First-principles data

When the (11-20) surface of trigonal CdZnS2 (P3m1) (4.0 Å thick film) is calculated with DFT-LDA, the electron affinity χ is 4.02 eV.

When tetragonal ZrTiO4 (I41md) is calculated with DFT (PBE), the V/N is 11.9 A^3/atom.